Task: estimate the HSE06 on r2SCAN+rVV10 geometries result for P42/nmc tetragonal ZrO₂, Mg on 6.25% of cation sites, compensating O vacancies on 3.12% of O sites (clamped to the polar phase's (111) plane at +2% biaxial strain, in its own lowest orientation, one quasi-random Zr30Mg2O62 cell) (remark: not checked against measurements; the tetragonal cell is distorted, and is tetragonal only on average).
Answer: computed energy band gap (counting any defect levels) 5.46 eV

Task: estimate the r2SCAN+rVV10 result for a Cl atom (bonded to 3 Ir of the surface) of the adsorbed product of the step HfCl4 → HfCl3* + Cl* on pristine iridium (111) substrate (coverage 0.98 per nm²) (remark: the product may have lower forms).
Answer: distance from Cl to the nearest surface Ir atom 2.45 Å, longest Cl–Ir(surf) bond length 2.51 Å and height h above the top non-H atom of the adsorbate-free slab 1.9 Å

Task: estimate the ωB97X-D3(BJ) result for gaseous ZnEt(iBu)⁺ (doublet, cation of: ethyl(isobutyl)zinc).
Answer: Zn(center)–C(ligand) distance 2.058 Å and angle between two Zn–C bonds 177 degrees

Task: estimate the r2SCAN meta-GGA result for a vacancy–magnesium defect pair (VN–MgAl) in 2H-AlN (in its lowest form at each charge) (remark: not checked against measurements).
Answer: lowest eigenvalue of the elastic dipole tensor in charge state +1, with the Fermi level at the VBM (positive for lattice expansion) 6.0 eV, elastic dipole P_mid (intermediate eigenvalue, positive for outward expansion of the crystal), charge +1, E_F = VBM 7.0 eV and largest principal value of the elastic dipole tensor in charge state +1 with the Fermi level at the VBM (positive for lattice expansion) 12.8 eV

Q: What does harmonic transition-state theory on r2SCAN+rVV10//rev-vdW-DF2 give for the dissociation step CH₂C(ad) → CH₂(ad) + C(ad) on δ-Ni₂Si(100) with nickel termination (unit cell with b < a < c) (remark: the same calculation in rev-vdW-DF2 missed its lab check on barriers)?
A: The log₁₀ of the forward rate constant k_f (s⁻¹) at 200 °C is -4.0, the log₁₀ of the forward rate constant k_f (s⁻¹) at 300 °C is -1.1, the log₁₀ of the forward rate constant k_f (s⁻¹) at 400 °C is 1.0 and the common logarithm of the rate constant of the back reaction in s⁻¹ per site, at 300 °C and unit coverages is 8.1.

Task: estimate the r2SCAN+rVV10 result for tetragonal (P42/nmc) HfO2 with Co on 9.38% of the cation sites and compensating vacancies on 4.69% of the O sites (stress-free, one quasi-random Hf29Co3O61 cell) (remark: the tetragonal cell is distorted, and is tetragonal only on average).
Answer: calculated density 10.051 g/cc and effective polar-mode frequency 277 cm-1

Q: What does ωB97M-V//ωB97X-D3(BJ) give for Ge(NCO)₃⁺ formation via neutral loss of NCO from Ge(NCO)₄⁺ in the gas phase (remark: not checked against measurements)?
A: The dissociation energy at 0 K is 1.23 eV.

Q: What does r2SCAN meta-GGA give for gallium-site erbium (ErGa) in zinc-blende AsGa (F-43m) (neutral)?
A: The d_Er–As (4 nearest As) is 2.69 Å and the Er–As bond-stretching force constant (4 nearest As neighbours) is 7.5 eV/Å².

Q: What does transition-state theory on HSE06-D3(BJ)//r2SCAN+rVV10 give for the reaction Ge-H* + SiH3Cl → Ge-SiH3* + HCl on dimerized Ge(100)-(2×1) surface saturated with one H atom per dimer atom (1.28 nm² cell, gas at 10 Pa) (remark: r2SCAN+rVV10 missed its lab check on sticking probabilities; with estimated vibrations)?
A: The log10 of the surface reaction rate constant relative to the adsorbed state, k in s⁻¹, T = 250 °C is -3.3.

Task: estimate the r2SCAN meta-GGA result for a free-standing 3.1 nm thick (100) film of CoSi2 (Fm-3m) (23 atomic layers, both faces Si-terminated, 300 K, current along [011]) (remark: not checked against measurements).
Answer: ballistic-limit G/W (chemical potential shift Δμ = -0.2 eV) 35.0 G₀/nm, ballistic-limit G/W (chemical potential shift Δμ = -0.1 eV) 33.0 G₀/nm, ballistic-limit G/W (chemical potential shift Δμ = +0.1 eV) 30.0 G₀/nm and ballistic-limit G/W (chemical potential shift Δμ = +0.2 eV) 28.4 G₀/nm

Task: estimate the HSE06 on r2SCAN geometries result for an O atom (bonded to 4 In at 2.14 to 2.31 Å) in amorphous InGaZnO4 of low density (5.24 g/cm³) (defect-free, quenched sample 6) (remark: such values missed their lab check; a learned potential made the glass).
Answer: NQCC C_Q for ¹⁷O 3.29 MHz

Task: estimate the r2SCAN meta-GGA result for trivalent Si center back-bonded to two N atoms and one O atom near the Si(001)/Si₄O₅N₂ interface (1.9 Å into the amorphous Si4O5N2 from interface 1, total charge 0, reaction: Si• + H2O → Si-OH + H) (remark: one path at one site in one model; an end point may not be fully relaxed; more than one step, with one saddle converged; the path dips below its start; not checked against measurements).
Answer: forward energy barrier 0.55 eV

Task: estimate the PBE0-D3(BJ) on r2SCAN+rVV10 geometries result for one triplet O2 molecule in densified amorphous SiO2 (at one cell's bottleneck, in a ring of 10 Si and 10 O atoms, centred 1.96 Å from the nearest atom of the undisturbed glass, closest contact O to O 2.38 Å) (remark: not checked against measurements; the glass is a bond-switching model; the search can miss sites where the gas takes an electron or reacts).
Answer: activation energy for permeation, from the gas phase to the top of the easiest path through the glass 1.13 eV and migration energy E_m (deepest site to the peak of the lowest-barrier path across the glass) 1.29 eV

Q: What does r2SCAN-D4//ωB97X-D3(BJ) give for the dipolar dissociation (DD) channel e⁻ + LuBr₃ → Br⁻ + [LuBr₂]⁺ + e⁻ (gas phase) (remark: not checked against measurements)?
A: The E_th (thermochemical, 0 K) is 8.17 eV.

Task: estimate the DFT-LDA result for (In, H) co-doped anatase TiO₂ (2 In_Ti + 2 H_i in 8 f.u.) (lowest arrangement found, stress-free) (remark: the same calculation in r2SCAN+rVV10 missed its lab check; these methods wrongly put other TiO2 phases below rutile).
Answer: ΔE_tot w.r.t. the rutile-type phase 22.6 meV per formula unit

Q: What does PBEsol on r2SCAN+rVV10 geometries give for an m-Hf₀.₅Zr₀.₅O₂ (010) slab in vacuum (P21/c, 6 cation layers) (Hf and Zr in alternate planes, bare) (remark: not checked against measurements)?
A: The γ_surf (mean of both faces) is 1.40 J m-2, the relative energy ΔE referenced to monoclinic P21/c bulk is 385.7 meV per cation and the absolute difference in E_vac between the top and bottom surfaces is 0.02 eV.

Q: What does LDA on rescaled PBEsol geometries give for the B step (close-packed, with a triangular microfacet) on the (111) surface of Al-Sc compound Al₃Sc (L12 structure, unreconstructed, one layer high) (remark: the same calculation in r2SCAN+rVV10 missed its lab check)?
A: The ratio of step energies (this one's per length to that of the A step (close-packed, with a square microfacet)) is 1.08.

Task: estimate the harmonic transition-state theory on optB88-vdW//rev-vdW-DF2 result for TaBr* + * → Ta* + Br* on Al-terminated Al₃Ta(110), with * a surface site (remark: the same calculation in rev-vdW-DF2 missed its lab check on barriers).
Answer: log₁₀ of the forward rate constant k_f (s⁻¹) at 200 °C 3.3, log₁₀ of the forward rate constant k_f (s⁻¹) at 300 °C 4.9, log₁₀ of the forward rate constant k_f (s⁻¹) at 400 °C 6.0 and common logarithm of the rate constant of the back reaction in s⁻¹ per site, at 300 °C and unit coverages 10.9

Q: What does HISS give for interstitial O in amorphous In-Ga-Zn oxide (In:Ga:Zn = 5:1:6) (at a site where it rests at charge 0 as a peroxide ion, with O bonded to Zn at 2.05 Å, Zn at 2.16 Å, In at 2.22 Å, and O bonded to Zn at 1.94 Å, Zn at 2.24 Å, In at 2.32 Å, Zn at 2.46 Å) (remark: a learned potential made the glass; not checked against measurements, and a related check on crystals missed; a single hole may be bound too weakly; one site in one model)?
A: The effective correlation energy U is -1.05 eV.

Task: estimate the transition-state theory on optB88-vdW//r2SCAN+rVV10 result for bis(cyclopentadienyl)dimethylhafnium adsorbed on a full inhibitor layer of acetic acid (bound by AcOH + NH2* → C2H3O2* + NH3; 4.3 per nm²) on NH₂/NH-terminated amorphous Si₃N₄ (4.3 NH₂/nm², 4.3 NH/nm²) (1.16 nm² cell, gas at 10 Pa) (remark: not checked against measurements; one patch of a glass that a learned potential made; the slab has a lower form; with estimated vibrations).
Answer: base-10 logarithm of the equilibrium fractional coverage of the intact adsorbate at 250 °C, without reactions -4.4

Q: What does DFT (PBEsol) give for cation-deficient wurtzite AlN with 4.17% of cation sites vacant to compensate Ge on 12.5% of cation sites (stress-free, one quasi-random Al40Ge6N48 cell)?
A: The open-circuit LA velocity along c, v_L^D is 9.89 km/s.

Task: estimate the HSE06 ΔSCF on r2SCAN+rVV10 geometries result for an O atom (bonded to C, and to Si of the surface; O-C 1.20 Å, O-surface Si 1.95 Å) of intact adsorbed Cr(CO)6 on clean Si(100)-p(2×2) surface with asymmetric dimers (coverage 0.85 per nm²) (remark: not checked against measurements; less sure, as electrons probably drifted into a level that the hole pulls down).
Answer: O 1s core-level shift with respect to C-bound O in gaseous Cr(CO)₆ -1.19 eV

Task: estimate the r2SCAN+rVV10 result for tetragonal (P42/nmc) Hf0.5Zr0.5O2 with Y on 6.25% of the cation sites and Ta on 6.25% of the cation sites (stress-free, one quasi-random Hf14Zr14Y2Ta2O64 cell).
Answer: calculated density 8.266 g/cc and effective polar-mode frequency 188 cm-1

Q: What does rev-vdW-DF2 give for the SiCl adsorbate on the Si termination of HfSi(210) (axis convention b < c < a) (remark: some starts fell apart, so it may be short-lived)?
A: The nearest-neighbor distance from adsorbate Si to surface Si is 2.39 Å, the d(Si_ads–Hf_surf), shortest is 2.72 Å, the d(Cl_ads–Hf_surf), shortest is 2.52 Å and the internal Si-Cl bond length of the adsorbate is 2.34 Å.